ordered Mg2Si0.5Ge0.5O4 in P3m1 | HSE06 (remark: doubtful: it includes the strain energy of another functional's geometry) | alloy formation enthalpy from the P-3m1 parent compounds Mg2SiO4 and Mg2GeO4: 0.993 meV per atom